formula & case & method & remark & result \\
\hline
elementary step CH3CH2I* → CH2CH2I* + H* on PF3-covered Ir(111) with 2.9 preadsorbed PF3 per nm² & simulation cell of 1.03 nm² in the surface plane & r2SCAN+rVV10//rev-vdW-DF2 & the same calculation in rev-vdW-DF2 missed its lab check on clean surfaces' barriers & activation barrier from the adsorbed reactant 0.95 eV; reverse activation barrier from the separately adsorbed products 1.03 eV; energy of the transition state less that on the clean surface, both relative to the gas 0.73 eV \\
the reaction cyclo[CH2CH2CH2CH2CH2CH2CHCH]* → cyclo[CH2CH2CH2CHCH2CH2CHCH]* + H* on Al/Cu-terminated θ-CuAl2(101) & - & RPBE//rev-vdW-DF2 & the reactant is unbound in this method, so this means little & activation barrier from the adsorbed reactant 1.90 eV \\
elementary step *CH3I → *CH3 + *I on the Ni/Si-terminated (010) facet of NiSi in the cell setting with b < a < c & - & rev-vdW-DF2 & this method missed its lab check & activation barrier from the adsorbed reactant 0.66 eV; energy of the transition state relative to the gas-phase reactant 0.00 eV \\
reaction SiHC(CH3)(NCH3)2* → Me-amd* + SiH* on Ni(111) & Me-amd: N,N'-dimethylacetamidinate & rev-vdW-DF2 & this method missed its lab check & activation barrier from the adsorbed reactant 0.01 eV \\
MoBr4* dissociation to MoBr3* + Br* over the hexagonal MoSi2(10-11) surface with Si termination & - & r2SCAN+rVV10//rev-vdW-DF2 & the same calculation in rev-vdW-DF2 missed its lab check; the surface itself rearranges; it probably has a faster way to split & activation barrier from the adsorbed reactant 0.15 eV; energy of the transition state relative to the gas-phase reactant -3.15 eV \\
elementary step CH3CH(CH3)OH* → CH3CH(CH2)OH* + H* on CH2CHCHCH2-covered Mo(110) with 1.8 preadsorbed CH2CHCHCH2 per nm² & simulation cell of 1.12 nm² in the surface plane & RPBE//rev-vdW-DF2 & the layer has a lower arrangement that the search missed; the reactant is unbound in this method, so this means little & activation barrier from the adsorbed reactant 0.84 eV \\
fragmentation Ta(CH3O)4(NH)(a) → Ta(CH3O)4(a) + NH(a) on (10-11)-oriented ε-TaN with nitrogen termination & - & r2SCAN+rVV10//rev-vdW-DF2 & the same calculation in rev-vdW-DF2 missed its lab check & activation barrier from the adsorbed reactant 0.36 eV \\
Rh(CH2CHCH2)(CO)2(ads) → Rh(CO)2(ads) + CH2CHCH2(ads) on RhAl(110) (Al/Rh termination, Al precoverage 15.8 nm⁻²) & simulation cell of 1.01 nm² in the surface plane & r2SCAN+rVV10//rev-vdW-DF2 & the same calculation in rev-vdW-DF2 missed its lab check on clean surfaces' barriers; the surface itself rearranges; DFT didn't follow the whole path; the saddle is mainly another motion than the bond's breaking & activation barrier from the adsorbed reactant 0.10 eV; energy of the transition state relative to the gas-phase reactant -1.81 eV \\
elementary step Ru(chd)(CO)3(ads) → Ru(cyclo[CH2CHCHCHCHCH])(CO)3(ads) + H(ads) on NH-precovered Ru(10-15) (5.9 NH/nm²) & 1.69 nm² cell, chd: 1,3-cyclohexadiene & optB88-vdW//rev-vdW-DF2 & the same calculation in rev-vdW-DF2 missed its lab check on clean surfaces' barriers; the layer rearranges into a higher form than its reference, and a lower one may exist; an adsorbed state may be short-lived; the search may have missed a lower arrangement of the layer; DFT didn't follow the whole path & activation barrier from the adsorbed reactant 1.38 eV \\
the reaction CHCHCH* → C2H2* + CH* on Si/Ti-terminated C54-TiSi2(131) (axes a < b < c) & - & optB88-vdW//rev-vdW-DF2 & the same calculation in rev-vdW-DF2 missed its lab check; a much lower path may exist & activation barrier from the adsorbed reactant 1.28 eV \\
the reaction tmeda* → CH3N(CH3)CH2CHN(CH3)CH3* + H* on Co/Si-terminated CoSi2(110) & tmeda: tetramethylethylenediamine & r2SCAN+rVV10//rev-vdW-DF2 & the same calculation in rev-vdW-DF2 missed its lab check & activation barrier from the adsorbed reactant 0.92 eV; energy of the transition state relative to the gas-phase reactant -0.79 eV \\
the reaction dmap* → CH3N(CH3)CH2C(CH3)O* + H* on Al/Ni-terminated NiAl(110) precovered with 6.4 O per nm² & 0.94 nm² cell, dmap: 1-dimethylamino-2-propoxide & optB88-vdW//rev-vdW-DF2 & the same calculation in rev-vdW-DF2 missed its lab check on clean surfaces' barriers; the barrier may be too high, as the path starts above the reactants' lowest state; the surface itself rearranges; the search may have missed a lower arrangement of the layer & activation barrier from the adsorbed reactant 1.44 eV; energy of the transition state less that on the clean surface, both relative to the gas -0.55 eV \\
the reaction SiH4* → SiH3* + H* on Si-terminated tetragonal WSi2(112) precovered with 6.4 Br per nm² & 1.24 nm² cell & RPBE//rev-vdW-DF2 & the surface itself rearranges; the layer has a lower arrangement that the search missed; the reactant is unbound in this method, so this means little & activation barrier from the adsorbed reactant 1.28 eV \\
the reaction (CH3)2NNH2* → CH3N(CH2)NH2* + H* on Rh(111) precovered with 9.9 CO per nm² & 1.01 nm² cell & optB88-vdW//rev-vdW-DF2 & the same calculation in rev-vdW-DF2 missed its lab check on clean surfaces' barriers; the layer rearranges into a higher form than its reference, and a lower one may exist & activation barrier from the adsorbed reactant 0.82 eV; energy of the transition state less that on the clean surface, both relative to the gas 0.08 eV \\
reaction Pt(CH3)3(Cp)* → Pt(CH2)(CH3)2(Cp)* + H* on Si-terminated PtSi(011) (axes b < a < c) precovered with 5.7 I per nm² & simulation cell of 1.58 nm² in the surface plane & r2SCAN+rVV10//rev-vdW-DF2 & the same calculation in rev-vdW-DF2 missed its lab check on clean surfaces' barriers; the surface itself rearranges & activation barrier from the adsorbed reactant 2.50 eV \\
the reaction TiCpCl3* → TiCl3* + (Cp)* on Al-terminated γ-TiAl(110) precovered with 19.0 Ti per nm² & 1.37 nm² cell & rev-vdW-DF2 & this method missed its lab check on clean surfaces' barriers; the surface itself rearranges; the layer rearranges into a lower form than its reference; an adsorbed state may be short-lived; it may split as it lands; the barrier may be far too high, as the path may not begin at the reactant's lowest pose; the path may rise further; only an estimate, as no saddle converged & activation barrier from the adsorbed reactant 0.78 eV \\
Ir(CO)* → Ir* + CO* step on an IrSi(011) surface (b < a < c) terminated by Si and precovered with 15.3 Si atoms per nm² & simulation cell of 1.57 nm² in the surface plane & optB88-vdW//rev-vdW-DF2 & the same calculation in rev-vdW-DF2 missed its lab check on clean surfaces' barriers; the surface itself rearranges; the layer rearranges into a lower form than its reference; an adsorbed state may be short-lived; the barrier may be far too high, as the path may not begin at the reactant's lowest pose; the layer is metastable; only an estimate, as no saddle converged & activation barrier from the adsorbed reactant 0.63 eV \\
the reaction CH4* → CH3* + H* on Si-terminated Mo3Si(110) precovered with 7.4 CH3 per nm² & 1.35 nm² cell & optB88-vdW//rev-vdW-DF2 & the same calculation in rev-vdW-DF2 missed its lab check on clean surfaces' barriers; the layer has a lower arrangement that the search missed; the barrier may be too high, as the path starts above the reactants' lowest state; the layer rearranges into a higher form than its reference, and a lower one may exist & activation barrier from the adsorbed reactant 1.37 eV; energy of the transition state relative to the gas-phase reactant 1.20 eV; energy of the transition state less that on the clean surface, both relative to the gas 0.27 eV \\
reaction Al(Me-amd)Cl* → AlCl* + Me-amd* on Al-terminated Ni2Al3(10-11) & Me-amd: N,N'-dimethylacetamidinate & rev-vdW-DF2 & this method missed its lab check & activation barrier from the adsorbed reactant 0.77 eV \\
reaction CCCC* → 2 C2* on Sc/Si-terminated ScSi(010) (axes c < a < b) & - & r2SCAN+rVV10//rev-vdW-DF2 & the same calculation in rev-vdW-DF2 missed its lab check & activation barrier from the adsorbed reactant 0.70 eV \\
surface reaction CH3N(CH)CH2_ads → CH3N(CH)CH_ads + H_ads on single-crystal Pt(111) & - & optB88-vdW//rev-vdW-DF2 & the same calculation in rev-vdW-DF2 missed its lab check & activation barrier from the adsorbed reactant 0.82 eV \\
*CH3NCH → *CH3NC + *H on Mo5Si3(110) (Si-terminated) & - & rev-vdW-DF2 & this method missed its lab check; the barrier may be too low, as DFT didn't follow the whole path; a much lower path may exist & activation barrier from the adsorbed reactant 1.25 eV \\
reaction Co(acac)3* → Co(CH3C(O)CHC(CH2)O)(acac)2* + H* on Co/Si-terminated CoSi(100) precovered with 10.2 H per nm² & 1.56 nm² cell, acac: acetylacetonate & optB88-vdW//rev-vdW-DF2 & the same calculation in rev-vdW-DF2 missed its lab check on clean surfaces' barriers & activation barrier from the adsorbed reactant 1.31 eV; energy of the transition state relative to the gas-phase reactant 0.38 eV \\
reaction Hf(CH3O)(MeCp)(CH3)* → Hf(CH3O)(CH3)* + (MeCp)* on Hf/N-terminated HfN(100) & - & r2SCAN+rVV10//rev-vdW-DF2 & the same calculation in rev-vdW-DF2 missed its lab check & activation barrier from the adsorbed reactant 1.46 eV \\
reaction Ru(acac)2(CO)2* → Ru(acac)2(CO)* + CO* on Al-terminated RuAl(100) precovered with 22.3 Ru per nm² & 1.61 nm² cell, acac: acetylacetonate & optB88-vdW//rev-vdW-DF2 & the same calculation in rev-vdW-DF2 missed its lab check on clean surfaces' barriers; the program warned about an electronic state; the search may have missed a lower arrangement of the layer & activation barrier from the adsorbed reactant 1.23 eV; energy of the transition state relative to the gas-phase reactant -3.94 eV \\
the reaction AlH(CH3)* → AlH* + CH3* on Al/Cu-terminated η2-CuAl(001) (axes b < c < a) & - & RPBE//rev-vdW-DF2 & the barrier may be too low, as DFT didn't follow the whole path & activation barrier from the adsorbed reactant 1.00 eV \\